{"formula": "Sr5Pb3F", "sg": "Fmmm", "case": "As substituting for Pb (9-fold site), 1 in 12", "xc": "GGA-PBEsol", "substitutional energy [eV]": -1.21}
{"formula": "orthorhombic K3TaSe2Po2", "sg": "#42", "case": "point defect W_{Ta}, substitution level 1/4", "xc": "vdW-DF-cx", "remark": "doubtful: it includes the strain energy of another functional's geometry", "substitutional energy [eV]": 2.32}